According to PBEsol, Pb4SnSe5 (I4/mmm, #139) (+3% biaxial strain parallel to (001)) has a volume of 29.6 Å³ per atom. According to GFN1-xTB (tight binding), ordered InAs0.5P0.5 (P-4m2, #115) (-2% strain applied along the [001] axis) has an energy relative to the unstrained cell of 1.199 meV/atom and a uniaxial stress, positive in tension of -0.698 GPa. At the PBE level, ordered Si2.25Ge0.75N4 (P1, #1) shows a formation energy of -0.79 eV per atom. According to PBE, GaAl2As3 (I-4m2, #119) (+1% biaxial strain parallel to (001)) has an energy relative to the unstrained cell of 1.483 meV/atom and a mean in-plane stress, positive in tension of 1.030 GPa. At the PBE level, KBa3Cr8As8 (P-1, #2) shows a volume of 21.4 Å³ per atom. According to PBEsol, RuIrCo (P3m1, #156) has a lattice constant a of 2.642 Å, a lattice constant c of 6.331 Å, a density of 15.28 g/cm³ and a mean distance to the nearest neighbour of 2.558 Å. According to PBEsol, CuTiO2 (R-3m) (+1.5% biaxial strain in the (0001) plane) has a strain normal to the (0001) plane of -0.851 %. At the RPBE level, AlAg3 (Pm-3m) shows a density of states within about 0.2 eV of the Fermi level of 0.288 states/eV per atom and a mean Fermi velocity of 12.12 10⁵ m/s.